DFT results

SnPtRuMg (space group Pmmm, #47)
functional: r2SCAN
net spin moment (with spin-orbit coupling): 0.00 μB per formula unit

Sn2CaBa3O9 (space group P-3m1, #164)
functional: r2SCAN
net spin moment (with spin-orbit coupling): 2.00 μB per formula unit